* LaLuAl2O6 in P4/mmm, at 3 GPa: r2SCAN conduction-band effective mass 0.51 m₀
* wurtzite CdSe: r2SCAN conduction-band effective mass 0.10 m₀ [experimental value: electron mass 0.13 m_e (mean value)]
* rhombohedral As2Cs2CuKRb2 in R-3m, no. 166: HSE06 conduction-band effective mass 0.20 m₀
* monoclinic C28H22O2S4 in P21/c, no. 14, pressurized to 0.5 GPa: LDA conduction-band effective mass 2.57 m₀
* C6H12 in P21/c, at 2 GPa: rVV10 conduction-band effective mass 1.42 m₀
* monoclinic SSe2Zn3 in Pm, no. 6: mBJ conduction-band effective mass 0.22 m₀
* KBaP in F-43m: PBEsol conduction-band effective mass 0.25 m₀
* Sb4SSeTe4 in Cm: rVV10 (remark: doubtful: the gap is so narrow that the bands may be inverted) conduction-band effective mass 0.20 m₀
* orthorhombic AtBr2Cl in Cmc21, no. 36: rVV10 (remark: doubtful: it relaxed to a cell whose proportions differ from the given one's by over 8%) conduction-band effective mass 0.48 m₀
* RbKS in Pnma: LDA conduction-band effective mass 0.28 m₀
* CS2 in P42/mnm, at 6 GPa: rVV10 conduction-band effective mass 0.66 m₀
* monoclinic rubidium lanthanum bismuth sulfide (Rb2LaBiS4) in P2/m, no. 10, pressurized to 1 GPa: r2SCAN conduction-band effective mass 0.42 m₀